DFT results

[r²SCAN] a-InGaZnO4 at a low density of 5.24 g/cm³, O atom (bonded to 2 In and 1 Zn; 3.55 Å from the defect) at an O vacancy holding two H (charge 0; as two H on metals; the missing O was bonded to 2 In and 2 Zn; nearest metals In at 1.9 Å, In at 2.2 Å, Zn at 2.3 Å, Zn at 2.3 Å and Ga at 3.4 Å) (remark: such values missed their lab check; a learned potential made the glass): ¹⁷O NMR quadrupolar coupling parameter C_Q = 5.08 MHz, asymmetry ηQ of the quadrupole coupling tensor = 0.29